{"compound": "CoIrPt4", "space_group": "Cmmm", "method": "LAK", "remark": "doubtful", "volume [Å³/atom]": 15.3}
{"compound": "Zr4MoGa3", "space_group": "I4/mcm", "method": "DFT-PBEsol", "density of states within about 0.4 eV of the Fermi level [states/eV per atom]": 0.906}
{"compound": "Nb5MnPt4", "space_group": "P4/mmm", "method": "BEEF-vdW", "remark": "doubtful: it includes the strain energy of another functional's geometry", "formation energy [eV/atom]": -0.46}
{"compound": "Ni7Au2", "space_group": "P-62m", "method": "DFT (LDA)", "theoretical band gap [eV]": 0.00}